Calculated properties

1. Bi3Sb3Se2STe6, atomically thin sheet: PET-OMat-S (machine-learned potential) (remark: doubtful: the cell and its end members may not have kept one structure) mixing enthalpy ΔH_mix with respect to BiSbSeTe2 and BiSbSTe2 in the same 2D structure -0.198 meV/atom